Computed values

When a selenium-for-tin substitution in 4H-stannic sulfide (25% Se) is calculated with HSE06+D3, the lattice parameter along the a axis is 3.620 Å, the lattice constant c is 12.16 Å, the mean dopant–neighbour distance over the 6 closest atoms is 2.511 Å and the atomic volume change ΔΩ/Ω_0 is -1.594 %.
We ran PBEsol on a neutral missing silicon atom (site 4 of 4) in Si2C3 [Cm, no. 8] (50-atom cell) and found that its cell spin magnetic moment is 0.000 μB and its highest spin moment of any atom is 0.153 μB.
We ran HSE06 on LaYCu2S2Te2 [Pc, no. 7] and found that its mean interatomic distance between yttrium and its 4 nearest neighbouring atoms is 2.853 Å and its mean interatomic distance between lanthanum and its 4 nearest neighbouring atoms is 2.900 Å.
When Co4PtNi4(110) [I4/mmm, no. 139] (15.9 Å film) is calculated with r²SCAN, the net magnetic moment μ is 1.24 μB per atom.